Simulation summary

SevenNet-0 (machine-learned potential) gives NiPtSi (F-43m) a lowest optical phonon at the zone centre (negative if imaginary) of 187.3 cm⁻¹.